Calculated properties

Crystal & Space group & System & Theory & Remark & Result \\
\hline
Mg₄Pt₂GaGe (11-20) & P-6m2, No. 187 & 6.5 Å thick & r2SCAN & - & surface energy 1.1 J m⁻² \\
Sr₆ZnBi₂ & P31m, No. 157 & point defect v_Sr[0] (4-fold site), cell size N_atoms = 27 & HSE03 & doubtful: the average over energy may be far from the value at the Fermi level itself, and can even change the other way & DOS within ~0.4 eV of E_F 0.357 states/eV per atom \\
Pb₄Sn₂Mg₂Te₇S & P1, No. 1 & - & PBEsol & doubtful & CBM effective mass 0.22 m₀ \\
K2CoV2O7 & P-421m & N substituting for O (next to 2 V), 1 in 14 & vdW-DF2 & - & M_tot per cell 7 μ_B; maximum local spin moment 2.698 μ_B \\
BaCa₂LaCu & P4/mmm, No. 123 & - & HISS & - & DOS within ~0.4 eV of E_F 0.857 states/eV per atom \\
Au7CuSn8 & P-3m1 & neutral Au vacancy (site 2 of 4), 48-atom cell, from the pure elements & r²SCAN+SOC & doubtful: it includes the strain energy of another functional's geometry & E_form 0.9 eV \\
HfAg₃ & P4/nmm, No. 129 & - & r2SCAN & - & computed electronic band gap 0.0 eV \\
Rh₂Al₅ & P6₃/mmc, No. 194 & point defect Zn_Rh (12-fold site), on 1 of 8 sublattice sites & r2SCAN & - & substitution energy E_sub 3.6 eV \\
ordered Hf₁.₅Zr₀.₅C & R-3m, No. 166 & point defect Nb_Hf, on 1 of 12 sublattice sites & BEEF-vdW & doubtful: it includes the strain energy of another functional's geometry & substitution energy E_sub 0.4 eV \\
Nb₃Se₂ & I4/mmm, No. 139 & - & r²SCAN+D3(BJ) & - & a-axis length 3.394 Å; c-axis length 16.72 Å; density ρ 7.530 g/cm3; avg. NN distance r_NN 2.699 Å; mean interlayer d-spacing 8.359 Å \\
BeZn₄Te₅ & R3m, No. 160 & point defect Ga_Zn (site 3 of 4), on 1 of 16 sublattice sites & HSE06 & doubtful & computed largest energy gap near the Fermi level 1.276 eV; M_tot per cell 0.500 μ_B; maximum local spin moment 0.126 μ_B \\
Ba₆Sn₃Al₂In & Cm, No. 8 & - & MVS & - & DOS within ~0.4 eV of E_F 0.606 states/eV per atom \\
BaSrGe₃ & C2/c, No. 15 & point defect Sn_Ge (site 2 of 3), on 1 of 18 sublattice sites & PBEsol & - & DOS within ~0.4 eV of E_F 0.478 states/eV per atom \\
δ′-NbN & P63/mmc & Ge substituting for Nb, 1 in 18 & HSE06 & - & DOS within ~0.4 eV of E_F 0.185 states/eV per atom \\
Zr₄GaGe₇ & C2, No. 5 & point defect Pb_Ga, on 1 of 4 sublattice sites & SOGGA & doubtful: it includes the strain energy of another functional's geometry & substitution energy E_sub 1.3 eV \\
La₂Au₄Al₃Si & P-4m2, No. 115 & point defect Si_Au[0] (site 1 of 3), 30-site supercell, all Δμ = 0 relative to the elemental phases & OFR2 & doubtful: it includes the strain energy of another functional's geometry & E_form 0.5 eV \\